| formula | system | theory | remark | result |
|---|---|---|---|---|
| CuI + SiH4 → Cu(SiH3) + HI silylation transition state in the gas phase | on the singlet surface | ωB97X-D3(BJ) | - | magnitude of the imaginary frequency 833 cm-1; Cu-H distance (additional bond between the two reactants) 1.48 Å; Cu-H Mayer bond order (additional bond between the two reactants) 0.56; I-Si distance (additional bond between the two reactants) 4.45 Å; I-Si Mayer bond order (additional bond between the two reactants) 0.12; total Hirshfeld charge on the first reactant's atoms 0.16 e |
| clean C54-TiSi2(001) surface | reaction Ru(EtCp)(NC4H4) → C11H12NRu* + H* (by C-H scission; Ru(EtCp)(NC4H4) = (ethylcyclopentadienyl)(pyrrolyl)ruthenium), 1.57 nm² of surface per supercell | r2SCAN+rVV10 | the slab has a lower form | Bader charge of the reacting Ti atom at the transition state 1.39 e; Bader charge of the reacting C atom at the transition state -0.43 e; Bader charge of the reacting H atom at the transition state -0.16 e |
| originally adsorbate-free β-Si3N4(10-10) following uptake of 9.1 Cl atoms nm⁻² | periodic surface cell, 1.32 nm² in area | r2SCAN+rVV10 | a rebuilt layer, which a real surface needn't reach; from a provisional projection | mean ICOHP of the intact back bonds to N before the modification (surface Si bonded to 1 Cl of the added atoms) -9.27 eV; mean ICOHP of the intact back bonds to N after the modification (surface Si bonded to 1 Cl of the added atoms) -7.99 eV |
| pristine (101) facet of anatase TiO2 | ligand transfer O* + SO2Cl2 → O-SO2Cl* + Cl*, which hands Cl to a top Ti atom (originally bonded to 5 O), periodic surface cell, 1.55 nm² in area | r2SCAN+rVV10 | - | zero-point correction to the activation barrier (from the adsorbed state) -0.02 eV; zero-point correction to the transition-state energy (relative to the separated reactants) 0.00 eV; zero-point correction to the adsorption energy before reaction 0.02 eV; zero-point correction to the reaction energy (from the separated reactants to the product) 0.04 eV |